| Crystal | Symmetry | Method | Formation energy [eV/atom] |
|---|---|---|---|
| CdY$_4$Cl$_{12}$ | C2/m | r2SCAN+rVV10 | -2.5 |
| TiCdLi$_2$O$_4$ | I$\bar{4}$2m | r2SCAN meta-GGA | -2.4 |